Calculations on Cr₃CsS₃ in P6₃/m with r2SCAN yield an electron effective mass m* of 1.20 m0.
With r2SCAN+rVV10, we obtain for C₁₀H₇Br₃N₂O in P1̄ an electron effective mass m* of 5.10 m0.
Calculations on TaO(AsO4) in P4/n with r2SCAN yield an electron effective mass m* of 0.71 m0.
Calculations on AgScTe₂ in P3̄m1 with r2SCAN+rVV10 yield an electron effective mass m* of 0.56 m0.
Calculations on C₂₀H₂₀N₁₀NiO₂S₄ in P1̄ with r2SCAN+rVV10 yield an electron effective mass m* of 8.30 m0.
With r2SCAN+rVV10, we obtain for Br₂₅NaTc₁₂ in P1̄ an electron effective mass m* of 4.10 m0.
With r2SCAN, we obtain for La₂O₆W in P2₁2₁2₁ an electron effective mass m* of 9.30 m0.
With r2SCAN, we obtain for bismuth scandium oxide (BiScO₃) in R3c an electron effective mass m* of 0.67 m0.
With r2SCAN, we obtain for GeO₈Rb₃Tl₃ in R3̄m an electron effective mass m* of 0.33 m0.
With r2SCAN+rVV10, we obtain for Ag2InGaTe4 in I-42m an electron effective mass m* of 0.06 m0.
With r2SCAN+rVV10, we obtain for Br₁₀Mo₃Se₇Te₂ in P1̄ an electron effective mass m* of 4.40 m0.
With r2SCAN+rVV10, we obtain for silver zinc iodide (Ag₂ZnI₄) in Pmn2₁ an electron effective mass m* of 0.26 m0.
With r2SCAN+U, we obtain for MnO₆Sn₂Zn in R3 an electron effective mass m* of 0.26 m0.
With r2SCAN+rVV10, we obtain for C₁₆H₁₆Cl₂N₄ in P1̄ an electron effective mass m* of 6.10 m0.
With r2SCAN+rVV10, we obtain for SrHgGeSe4 in Ama2 an electron effective mass m* of 0.48 m0.
With r2SCAN, we obtain for Na₂S₂TeZr in C2/m an electron effective mass m* of 1.10 m0.